HfCp(NMe2)3 adsorbed on bare W(110) (adsorbed as the whole molecule, 0.88 per square nanometre) was studied in r2SCAN+rVV10, where its length of the shortest adsorbate-to-surface N-W bond equals 2.27 Å, its length of the shortest adsorbate-to-surface H-W bond equals 2.13 Å, its largest Hf-N bond length change, adsorbed minus free molecule equals 0.167 Å, its largest Hf-C bond length change, adsorbed minus free molecule equals 0.119 Å and its largest C-H bond length change, adsorbed minus free molecule equals 0.034 Å.